Computed values

When Sr2PdZn2 (space group C2/m, no. 12) is calculated with r2SCAN meta-GGA, the second-order elastic constant C46 is 1.9 GPa.
We ran r2SCAN meta-GGA on LuYO3 (space group C2, no. 5) and found that its second-order elastic constant C11 is 256 GPa, its second-order elastic constant C12 is 117 GPa, its second-order elastic constant C13 is 96.5 GPa, its second-order elastic constant C22 is 235 GPa, its second-order elastic constant C23 is 117 GPa and its second-order elastic constant C33 is 256 GPa.